{"formula": "a shorted capacitor of tetragonal (P42/nmc) HfO2 (100) between RuAl(110) electrodes", "case": "8 cation planes thick, clamped to the polar phase's lattice, pseudocubic indices, fourfold axis in the plane along the polar phase's long axis, CsCl-type RuAl strained to fit the film, abrupt single-domain model", "xc": "PBEsol on r2SCAN+rVV10 geometries", "remark": "the same calculation in HSE06 missed its lab check; the film's middle turned polar", "two-interface average electron barrier Φe [eV]": 1.25, "hole barrier height averaged over both interfaces [eV]": 3.09}
{"formula": "diamond-cubic germanium", "sg": "Fd-3m, No. 227", "case": "Pd on a lattice site, at the measured lattice, charge -2, atom: Ge with 1 Pd at 2.37 Å and 3 Ge at 2.42 to 2.49 Å, 2.4 Å from the defect", "xc": "PBEsol ΔSCF on r2SCAN geometries", "remark": "such values missed their lab check; the ground state's spin is unsure; one k-point can split like atoms by about 0.3 eV; less sure, as charge may have moved towards the hole", "Ge 2p core-level shift (CLS) referenced to the ideal bulk crystal [eV]": -0.64}
{"formula": "corundum (aluminium oxide)", "case": "Ge at the Al position adjacent to Cl at the O position, charge -1, spin 1/2, about C1 symmetry, nucleus: O with 4 Al at 1.86 to 1.99 Å, 2.81 Å from the atom with the most spin", "xc": "HSE06", "isotropic part of the ¹⁷O hyperfine tensor [MHz]": -55.4, "anisotropic ¹⁷O hyperfine coupling constant b (A∥ = a + 2b) [MHz]": -5.37, "¹⁷O quadrupolar coupling constant CQ [MHz]": 2.30, "nuclear quadrupole coupling asymmetry η": 0.30, "∫(ρ↑ − ρ↓) dV over the atom's Voronoi cell [electrons]": 0.049, "s-orbital spin population in the atom's PAW sphere [electrons]": 0.006}
{"formula": "amorphous oxide with a metal composition of In:Ga:Zn = 3:2:1", "case": "In atom (bonded to 5 O; 2.70 Å from the defect) at interstitial H (charge -1; as H on metal; nearest metals Zn at 1.8 Å, In at 1.8 Å, In at 2.7 Å, Zn at 3.3 Å and Zn at 3.3 Å)", "xc": "r²SCAN", "remark": "not checked against measurements; a learned potential made the glass; usually not the lowest form at this charge; without the cell's charged background, about 0.2 eV higher per unit of positive charge; with the core hole its sign may differ", "In 1s binding energy shift without final-state effects, relative to the In average in the defect-free film [eV]": -0.04, "initial-state ΔBE(In 1s) vs. the same atom without the defect [eV]": -0.22}
{"formula": "reaction NiCpN* → Ni(Cp)* + N* on Al-terminated Ni2Al3(10-11)", "xc": "harmonic transition-state theory on r2SCAN+rVV10//rev-vdW-DF2", "remark": "the same calculation in rev-vdW-DF2 missed its lab check on barriers", "log10 of the forward rate constant in s⁻¹ at 200 °C": 7.8, "log10 of the forward rate constant in s⁻¹ at 300 °C": 8.7, "log10 of the forward rate constant in s⁻¹ at 400 °C": 9.3, "base-10 logarithm of the per-site reverse rate constant in s⁻¹ at 300 °C and unit coverages": -9.3}
{"formula": "polar orthorhombic (Pca21) HfO2 with Er on 6.25% of the cation sites and compensating vacancies on 1.56% of the O sites", "case": "clamped to the polar phase's (001) plane at -2% biaxial strain, in its own lowest orientation, one quasi-random Hf30Er2O63 cell", "xc": "HSE06 on r2SCAN+rVV10 geometries", "remark": "not checked against measurements; 4f levels left out", "E_HOMO − E_HOMO(polar Pca2_1 film), anion-aligned [eV]": -0.09, "conduction-band offset relative to the polar Pca21 film (anion-aligned) [eV]": -0.02}
{"formula": "V_O near the HfO2/Ge(001) interface", "case": "0.4 Å into the amorphous HfO2 from interface 1, the upper (001) face of Ge against HfO2", "xc": "TASK", "remark": "one site in one model; one charge is only metastable; includes a wider rearrangement of the stack; the same calculation in HSE06 missed its lab check", "E(0/-1) − EV, with EV of Ge [eV]": 1.05}
{"formula": "amorphous oxide with a metal composition of In:Ga:Zn = 2:1:3", "case": "In atom (with a share of the trapped electrons; neighbours O at 2.16, 2.17 and 2.19 Å; nearest metal Zn at 2.62 Å; 4.66 Å from the defect) at interstitial H (charge -1; as a hydroxyl; nearest metals Zn at 2.1 Å, Zn at 2.3 Å, Zn at 2.4 Å, In at 2.5 Å and In at 2.7 Å)", "xc": "r²SCAN", "remark": "a learned potential made the glass; the structure isn't a minimum in HSE06; metals trap two of the electrons, and in HSE06 such forms are almost never as stable as charge +1; includes a lasting rearrangement of the glass", "change in s-orbital occupation in the atomic sphere relative to the same atom in the defect-free structure": 0.17}
{"formula": "gaseous SiCl3(OPh)", "case": "name: trichloro(phenoxy)silane", "xc": "binary-encounter-Bethe (BEB) theory on G0W0 levels//ωB97X-D3(BJ)", "remark": "not checked against measurements", "electron-impact ionization rate constant (Maxwellian EEDF, Te = 2 eV) [m³/s]": 5.9e-16, "electron-impact ionization rate constant (Maxwellian EEDF, Te = 3 eV) [m³/s]": 5e-15, "electron-impact ionization rate constant (Maxwellian EEDF, Te = 5 eV) [m³/s]": 3.4e-14, "electron-impact ionization rate constant (Maxwellian EEDF, Te = 10 eV) [m³/s]": 1.8e-13}
{"formula": "gaseous InMe2(iPr)", "case": "name: isopropyldimethylindium", "xc": "G0W0@ωB97X-D3(BJ)//ωB97X-D3(BJ)", "remark": "not checked against measurements", "vertical ionization energy from occupied level 14 (counted from the HOMO, degenerate levels as one) [eV]": 24.5}
{"formula": "SrTiO3 in the cubic Pm-3m structure with 6.25% of the Ti atoms replaced by Si (1.0×10²¹ cm⁻³)", "case": "periodic array of neutral dopants, at the undoped r2SCAN lattice, no spin-orbit coupling", "xc": "TASK on r2SCAN geometries", "remark": "not checked against measurements", "dopant-induced VB edge shift (host-core reference) [eV]": 0.058, "Bloch spectral weight of the VB edge [%]": 98, "proportion of the VBM wavefunction residing on Si [%]": 0.0, "conduction-band shift ΔEc relative to the undoped crystal, aligned at the host cores [eV]": 0.016, "spectral weight PKm(k) of the conduction band edge state [%]": 85, "projection of the CBM state onto Si [%]": 0.0}
{"formula": "diamond(110) that is otherwise H-covered", "case": "reaction CH3* → CH2* + H* (decomposition of an adsorbed fragment; the group's H moves to a surface C atom that is bonded to its site) at two bonded surface atoms (C-CH3 and bare C), 1.07 nm² cell", "xc": "rev-vdW-DF2//r2SCAN+rVV10", "remark": "not checked against measurements", "ΔE [eV]": 0.00}
{"formula": "α-AlF3 (11-20)", "case": "ligand transfer F* + AlCl(CH3)2 → Cl* + AlF(CH3)2, which hands Cl to a top Al atom (originally bonded to 5 F), 1.39 nm² cell", "xc": "r2SCAN+rVV10", "remark": "this method missed its lab check on barriers; a higher saddle may lie on the way; a lower path may exist; a more strongly bound state lies off this path", "max_(i<j) (Ej − Ei) along the reaction path, including desorption [eV]": 2.12}
{"formula": "gaseous MgCp(SiMe3)", "case": "name: (cyclopentadienyl)(trimethylsilyl)magnesium", "xc": "binary-encounter-Bethe (BEB) theory on G0W0 levels//ωB97X-D3(BJ)", "remark": "not checked against measurements", "electron-impact ionization rate constant (Maxwellian EEDF, Te = 2 eV) [m³/s]": 1.4e-15, "electron-impact ionization rate constant (Maxwellian EEDF, Te = 3 eV) [m³/s]": 9.2e-15, "electron-impact ionization rate constant (Maxwellian EEDF, Te = 5 eV) [m³/s]": 5e-14, "electron-impact ionization rate constant (Maxwellian EEDF, Te = 10 eV) [m³/s]": 2.3e-13}
{"formula": "amorphous In-Ga oxide (In:Ga = 1:2)", "case": "O atom (neighbours Ga at 1.86 Å (which has 4 O), In at 2.09 Å (5 O), In at 2.18 Å (4 O); 2.62 Å from the defect) at an O vacancy holding one H (charge -1; as H on metal; the missing O was bonded to 2 In and 1 Ga; nearest metals In at 1.6 Å, Ga at 1.8 Å, In at 2.5 Å, Ga at 3.1 Å and Ga at 3.3 Å)", "xc": "r²SCAN", "remark": "not checked against measurements; a learned potential made the glass; metals trap two of the electrons, and in HSE06 such forms are almost never as stable as charge +1; without the cell's charged background, about 0.2 eV higher per unit of positive charge; with the core hole its sign may differ", "O 1s binding energy shift without final-state effects, relative to the O average in the defect-free film [eV]": -0.55, "initial-state ΔBE(O 1s) vs. the same atom without the defect [eV]": -0.51}
{"formula": "zincblende gallium(III) arsenide", "sg": "F-43m, No. 216", "case": "Cu at the Ga position, net spin 1 μB at charge -1 and 0 μB at charge -2", "xc": "HISS", "remark": "this method missed its lab check", "(-2/-1) charge transition level above the VBM [eV]": 0.59, "(-2/-1) charge transition level below the CBM [eV]": 1.12, "experimental value": "GaAs (F-43m): defect level above the valence band 0.47 eV (for Cu, acceptor, second ionization level (E2)), defect level above the valence band 0.156 eV (for Cu, acceptor, Cu on Ga site, charge transition -/2- tentatively assigned)"}